Simulation summary

PBEsol+SOC run on Co3Ni5 (#123) finished: N(E) within ~0.2 eV of EF = 1.035 states/eV per atom, largest local spin magnetic moment μ_spin = 1.680 Bohr magnetons, magnitude of the largest atomic orbital magnetic moment = 0.076 Bohr magnetons
r2SCAN run on WAs2 (tungsten diarsenide) (#12), under biaxial strain of +1.6% in the (001) plane finished: N(E) within ~0.2 eV of EF = 0.412 states/eV per atom, E_strained − E_unstrained = 7.176 meV atom⁻¹, average of the two in-plane principal stresses (tension taken as positive) = 4.132 GPa